Computed values

* bare Cu(100), tetrakis(dimethylamido)hafnium adsorbed on a full inhibitor layer of aniline (bound by aniline → C6H6N* + ½ H2; 3.9 per nm²), less one molecule per cell,, 1.01 nm² cell: r2SCAN+rVV10 closest H···Cu contact, H of the molecule to Cu of the surface 2.83 angstrom, Δz of the precursor's Hf from the undisturbed layer's top heavy atom, positive above it 1.1 angstrom, q_Bader of the adsorbed molecule 0.00 e
* clean (0001) surface of ruthenium, reaction Ru(tmm)(CO)3 → Ru(tmm)(CO)2* + CO* (Ru(tmm)(CO)3 = tricarbonyl(trimethylenemethane)ruthenium) at a full inhibitor layer of 1-octanethiol (bound by OctSH → C8H17S* + ½ H2; 5.7 per nm²), less one molecule per cell,, lateral cell area 1.57 nm², under 10 Pa of gas: transition-state theory on optB88-vdW//r2SCAN+rVV10 (remark: not checked against measurements; from a constrained structure, not a true saddle; the inhibitors move aside, over an unknown barrier; the reference layer relaxed to a lower form; the top may be a constrained point on the way into the layer; with estimated vibrations) Arrhenius activation energy at 250 °C, relative to the adsorbed state 1.22 eV, log10 of the rate constant from the adsorbed state in s⁻¹ at 250 °C 0.3, log10 of the rate constant of the reverse reaction in s⁻¹ at 250 °C -4.0, lg of the reactive collision probability at the surface at 250 °C -13.8
* bare W(110), reaction MoCp2H2 → C10H11Mo* + H* (by C-H scission; MoCp2H2 = bis(cyclopentadienyl)dihydridomolybdenum) at a full inhibitor layer of aniline (bound by aniline → C6H6N* + ½ H2; 2.7 per nm²), 1.48 nm² cell: rev-vdW-DF2//r2SCAN+rVV10 (remark: not checked against measurements; an unconfirmed saddle; the inhibitors move aside, over an unknown barrier) transition-state energy referenced to the reactants at infinite separation 0.64 eV, activation barrier from the adsorbed state 1.44 eV
* bare TiN(100), reaction Ru(tmm)(CO)3 → Ru(tmm)(CO)2* + CO* (Ru(tmm)(CO)3 = tricarbonyl(trimethylenemethane)ruthenium) at a full inhibitor layer of imidazole (bound by imidazole → C3H3N2* + ½ H2; 3.9 per nm²), less one molecule per cell,, 1.78 nm² cell, gas at 10 Pa: transition-state theory on r2SCAN+rVV10 (remark: not checked against measurements; from a constrained structure, not a true saddle; the inhibitors move aside, over an unknown barrier; the product can fall back, so it assumes a further step that takes 1 s; the top may be a constrained point on the way into the layer; with estimated vibrations) log10 of the net rate per site in s⁻¹ at 150 °C, ignoring competing reactions -0.5, log10 of the net rate per site in s⁻¹ at 250 °C, ignoring competing reactions -2.5, log10 of the net rate per site in s⁻¹ at 350 °C, ignoring competing reactions -4.3
* amorphous HfO2 with 6.7 OH per nm², reaction [C7H8N]* + HfCl4 → Cl* + [C7H8N]HfCl3 at a full inhibitor layer of p-toluidine (bound by toluidine + OH* → C7H8N* + H2O; 4.2 per nm²), 1.19 nm² cell, gas at 10 Pa: transition-state theory on ωB97M-V//r2SCAN+rVV10 (remark: not checked against measurements; an unconfirmed saddle; one patch of a glass that a learned potential made; with estimated vibrations) Arrhenius activation energy at 250 °C, relative to the adsorbed state 1.04 eV, log10 of the rate constant from the adsorbed state in s⁻¹ at 250 °C 1.1, log10 of the rate constant of the reverse reaction in s⁻¹ at 250 °C 4.5, lg of the reactive collision probability at the surface at 250 °C -12.2
* amorphous SiO2 with a methylated surface, used as a model of SiOCH, having 2.8 Si-CH3 and 1.4 OH per square nanometer, reaction O-H* + Cu(dmap)2 → O-Cu(dmap)* + Hdmap (Cu(dmap)2 = bis(1-dimethylamino-2-propoxo)copper), lateral cell area 1.45 nm², under 10 Pa of gas: transition-state theory on HSE06-D3(BJ)//r2SCAN+rVV10 (remark: not checked against measurements; one patch of a glass that a learned potential made; the slab may have a lower form) Arrhenius activation energy for desorption of the gaseous product at 250 °C 0.92 eV, base-10 logarithm of the product desorption rate constant in s⁻¹ at 250 °C 10.4
* amorphous Al2O3 surface with 7.2 F atoms per nm², reaction F* + Hf(MeCp)2Me(OMe) → Me* + Hf(MeCp)2F(OMe) (Hf(MeCp)2Me(OMe) = methoxo(methyl)bis(methylcyclopentadienyl)hafnium), 2.22 nm² supercell: r2SCAN+rVV10 (remark: not checked against measurements; one patch of a glass that a learned potential made; the slab has a lower form) energy of the adsorbed products relative to the separated reactants -1.23 eV
* native copper oxide modeled as Cu2O(100) with 5.6 bridging OH nm⁻², reaction Ru(cymene)(chd) → C16H21Ru* + H* (by C-H scission, and then H2O leaves to the gas, taking the surface's OH with it; Ru(cymene)(chd) = (1,3-cyclohexadiene)(p-cymene)ruthenium), lateral cell area 1.43 nm², under 10 Pa of gas: transition-state theory on r2SCAN+rVV10 (remark: this method missed its lab check on sticking probabilities; a lower path may exist; an upper limit; crowded by its periodic images) log10 of the net rate per site in s⁻¹ at 150 °C, ignoring competing reactions -4.5, log10 of the net rate per site in s⁻¹ at 250 °C, ignoring competing reactions -3.6, log10 of the net rate per site in s⁻¹ at 350 °C, ignoring competing reactions -3.3, log10 of the net rate per site in s⁻¹ at 450 °C, ignoring competing reactions -3.1
* clean (110) surface of molybdenum, Mo(CO)6 adsorbed on a full inhibitor layer of butyltrihydroxysilane (bound by Si(nBu)(OH)3 → SiC4H11O3* + ½ H2; 5.2 per nm²), 1.54 nm² supercell: transition-state theory on optB88-vdW//r2SCAN+rVV10 (remark: not checked against measurements; the reference layer relaxed to a lower form; with estimated vibrations) log10 of the rate coefficient for molecular desorption in s⁻¹ at 150 °C 11.3, log10 of the rate coefficient for molecular desorption in s⁻¹ at 250 °C 12.3, log10 of the rate coefficient for molecular desorption in s⁻¹ at 350 °C 13.0
* a-Si3N4 slab terminated by NH2 (4.3 nm⁻²) and NH (4.3 nm⁻²), reaction [C8H17O3P]H* + HfCl4 → [C8H17O3P]HfCl3* + HCl at a full inhibitor layer of octylphosphonic acid (bound by OctPO3H2 + NH2* → PC8H18O3* + NH3; 4.3 per nm²), lateral cell area 1.16 nm², under 10 Pa of gas: transition-state theory on optB88-vdW//r2SCAN+rVV10 (remark: not checked against measurements; from a constrained structure, not a true saddle; its edge-sharing tetrahedra may be unusually reactive; one patch of a glass that a learned potential made; the slab has a lower form; the top may be a constrained point on the way into the layer; with estimated vibrations) Arrhenius activation energy at 250 °C, relative to the adsorbed state 1.69 eV, log10 of the rate constant from the adsorbed state in s⁻¹ at 250 °C -5.1, lg of the reactive collision probability at the surface at 250 °C -17.2
* wurtzite CoO(0001) with 5.7 bridging OH per nm² (a model of cobalt's native oxide), carrying the product of Ru(dmbd)(CO)3 → Ru(dmbd)(CO)2* + CO, reaction Ru(dmbd)(CO)2* + H2 → RuH(CO)2(dmbd·H)*, 1.40 nm² cell, gas at 10 Pa: transition-state theory on optB88-vdW//r2SCAN+rVV10 (remark: not checked against measurements; the product can fall back, so it assumes a further step that takes 1 s; this method nearly closes the oxide's gap) log10 of the net rate per site in s⁻¹ at 150 °C, ignoring competing reactions -15.1, log10 of the net rate per site in s⁻¹ at 250 °C, ignoring competing reactions -11.7, log10 of the net rate per site in s⁻¹ at 350 °C, ignoring competing reactions -9.5, log10 of the net rate per site in s⁻¹ at 450 °C, ignoring competing reactions -8.7
* Si(100)-(2×1), with one H on each dimer atom versus amorphous SiO2 with 4.1 OH per nm², initial uptake of bis(tert-butylimido)bis(dimethylamido)molybdenum with no inhibitor, precursor at 10 Pa: transition-state theory on rev-vdW-DF2//r2SCAN+rVV10 (no better than guessing on published processes) (remark: this method missed its lab check on sticking probabilities; first steps on ideal surfaces, not a film's selectivity; one patch of a glass that a learned potential made; the limits are for a further step that takes 1 s or no time; the slab has a lower form; this approach missed its lab check on selectivity; uptake on H-terminated Si may be too high; uptake on SiO2 may be too high) lower limit on log10 of the uptake rate on H-terminated Si normalized to that on SiO2 at 150 °C -5.8, log₁₀ of the H-terminated Si to SiO2 uptake-rate ratio at 150 °C (upper limit) -4.7
* hydrogen-passivated Si0.5Ge0.5(100)-(2×1) surface with a single H on every dimer atom, reaction Si-H* + RuO4 → Si-(RuO4·H)*, lateral cell area 1.22 nm², under 10 Pa of gas: transition-state theory on r2SCAN+rVV10 (remark: this method missed its lab check on sticking probabilities; a lower, reacted state exists; one random arrangement of the alloy) log10 of the net rate per site in s⁻¹ at 150 °C, ignoring competing reactions 4.1, log10 of the net rate per site in s⁻¹ at 250 °C, ignoring competing reactions 3.8, log10 of the net rate per site in s⁻¹ at 350 °C, ignoring competing reactions 3.5, log10 of the net rate per site in s⁻¹ at 450 °C, ignoring competing reactions 3.2
* amorphous WO3 with 4.1 OH per nm² (a model of tungsten's native oxide), reaction Ru(PhEt)(Et-chd) → C16H21Ru* + H* (by C-H scission; Ru(PhEt)(Et-chd) = (1-ethyl-1,4-cyclohexadiene)(ethylbenzene)ruthenium), 1.46 nm² cell, gas at 10 Pa: transition-state theory on optB88-vdW//r2SCAN+rVV10 (remark: r2SCAN+rVV10 missed its lab check on sticking probabilities; a lower path may exist; an electron probably moves on adsorption; crowded by its periodic images; one patch of a glass that a learned potential made; the adsorbed molecule is an ion; the path was followed in a higher electronic state; with estimated vibrations) log10 of the rate constant from the adsorbed state in s⁻¹ at 250 °C -1.1
* bare Ta(110), reaction SiMe3(NMe2) → SiMe3* + NMe2* (SiMe3(NMe2) = (dimethylamino)trimethylsilane), 1.23 nm² cell: optB88-vdW//r2SCAN+rVV10 (remark: r2SCAN+rVV10 missed its lab check on barriers; a higher saddle may lie on the way; an unconfirmed saddle) activation barrier from the adsorbed state 0.67 eV, transition-state energy referenced to the reactants at infinite separation -0.37 eV